Calculations on a neutral C vacancy in ScCo2NiC (P4/mmm) (30-atom cell, from the pure elements) with HSE06 hybrid DFT (remark: doubtful: it includes the strain energy of another functional's geometry) yield a formation energy E_f of 0.29 eV.

Calculations on a neutral C vacancy (site 3 of 4) in Hf2Zr5C7 (R-3m) (42-atom cell, from the pure elements) with DFT (PBEsol) yield a formation energy E_f of 1.00 eV.

With HSE06 hybrid DFT, we obtain for the V(Ag) (q = 0) defect (15-fold site) in Ag₄Zn₃ (Cmmm) (Zn-rich case, periodic cell with 28 atoms) (remark: doubtful: it includes the strain energy of another functional's geometry) a formation energy E_f of 0.82 eV.

Calculations on the Nb(Zr) (q = 0) defect in N₃NbTiZr (I4mm) (30-atom supercell, elemental reference states) with PET-OMat-S (machine-learned potential) yield a formation energy E_f of 1.64 eV.